At the HSE06 hybrid DFT level, a lithium interstitial defect in corundum-type In2O3 (space group R-3c) shows a transition level above valence band (+1/0) of 2.72 eV and a transition level below conduction band (+1/0) of 0.02 eV.

According to r2SCAN meta-GGA, the tetragonal SrZrO3(1 0 1) surface (half a plane of SrO termination above O, from the bulk band edges) has an electron affinity of 2.3 eV.

According to r²SCAN+U, CaFe3Ti4O12 (space group Im-3) has an energy above hull of 29 meV/atom and a density of 4.69 g/cm³.

At the r2SCAN meta-GGA level, a substitutionally disordered alloy of Bi0.25Eu0.75VO4 (space group I41/amd) shows a formation energy of -2.8 eV per atom.

At the HSE06 hybrid DFT level, a pair made of a silicon dopant on an yttrium site and a calcium dopant on an yttrium site in cubic Y2O3 shows a net spin moment (charge +1) of 1 μB, a net spin moment (charge 0) of 0 μB and a net spin moment (charge -2) of 0 μB.

At the r2SCAN meta-GGA level, the Hf_Ta + Ta_Hf antisite pair in HfTa3C4 (space group Pm-3m) (charge: 0) shows an energy to exchange two nearby atoms of -0.19 eV.

According to r²SCAN with HSE06 band edges, an aluminum dopant on a zinc site in Zn2Ge2AsP3 (space group C2) (under the most favorable growth conditions for the defect) has a formation energy with Fermi level in mid gap of 0.56 eV.

According to r²SCAN+rVV10, Bi and Te on each other's sites in Ca4Bi2Te (space group I-42d) (charge: 0) has an energy to exchange two nearby atoms of 0.10 eV.

According to r2SCAN meta-GGA, the (10-10) surface of TbTc2 (space group P63/mmc) (ending in Tb2Tc over 2 Tc) has a work function of 3.1 eV.

At the r²SCAN with HSE06 band edges level, a lanthanum dopant on a calcium site in Ca2GeSiN4 (space group I-4) (Wyckoff site 2a, x = 0, y = 0, z = 0) (remark: further charges may be stable) shows a zero phonon line (hole capture at charge -3) of 3.95 eV, a relaxation energy (hole capture at charge -3) of 0.96 eV, a mean phonon energy (hole capture at charge -3) of 49 meV, a lower bound on the Huang Rhys factor (hole capture at charge -3) of 19.4, a classical barrier to nonradiative capture (hole capture at charge -3) of 2.33 eV and an emission peak if radiative (hole capture at charge -3) of 2.99 eV.

According to r2SCAN meta-GGA, the TiCrC(0001) surface (space group P-62m) (Ti3C termination above Cr3C2 and, on the other side, Cr3C2 termination above Ti3C) has a mean surface energy of 2.64 J/m² and a mean tensile surface stress averaged over directions of 5.1 N/m.

According to r²SCAN with HSE06 band edges, a nitrogen dopant on a sulfur site in SrS2 (space group I4/mcm) has a transition level above valence band (+1/0) of 0.44 eV, a transition level below conduction band (+1/0) of 1.91 eV, a transition level above valence band (0/-1) of 1.05 eV and a transition level below conduction band (0/-1) of 1.30 eV.

At the r²SCAN with HSE06 band edges level, a chromium dopant on a gallium site in SrGa2Si2O8 (space group C2/c) (Wyckoff site 8f, x = 0.13, y = 0.07, z = 0.88, optimal growth conditions for forming this defect) shows a formation energy with Fermi level at valence band top (charge -3) of 17.85 eV.

At the r2SCAN meta-GGA level, the TaV2O6(1 0 0) surface (space group P42/mnm) (3 O termination above TaV2) shows a tensile surface stress averaged over directions of 0.3 N/m.

At the r2SCAN meta-GGA level, the kesterite-type Cu2ZnSnSe4(0 0 1) surface (half a plane of Se termination above CuZn) shows a work function of 4.4 eV.

At the r2SCAN meta-GGA level, the Pr3SbO7(2 0 1) surface (space group Cmcm) (O (out of PrSbO2) termination above PrO (out of PrO2), O, PrO (out of PrO2) and PrSbO2, from the bulk band edges) (remark: 4f levels left out) shows an ionization potential of 6.4 eV.